Computed values

- Li2Ba2CeO5 (C2/m): r2SCAN volume 15 Å³ per atom